monoclinic CaCuGeO4·H2O (P21/c, no. 14) by r2SCAN meta-GGA -> elastic modulus c44 50.8 GPa, elastic modulus c55 30.5 GPa, elastic modulus c66 52.6 GPa, elastic modulus c15 5.3 GPa, elastic modulus c25 5.7 GPa, elastic modulus c35 -9.4 GPa